Calculated properties

Formula  Space group  System  Method  Result  lab value
HfNbSnS6  P3m1  Ti substituting for Hf, 1 in 4  r²SCAN+D3(BJ)  lattice constant a 3.540 Å; lattice constant c 17.63 Å; mean distance from the doped site to its 6 nearest neighbours 2.446 Å; change in volume per atom -1.285 %  -
wurtzite cadmium(II) sulfide  P6₃mc, no. 186  -  DFT-PBEsol  lattice constant a 4.118 Å; lattice constant c 6.702 Å  a = 4.14, c = 6.71 Å (hexagonal)